{"compound": "LiCo2P2 (lithium cobalt phosphide)", "space_group": "I4/mmm, no. 139", "method": "r2SCAN, for the best-conducting or the mean polarisation", "lowest plasmon excitation energy (polarization-averaged or polarized along the best-conducting direction) [eV]": 21.55}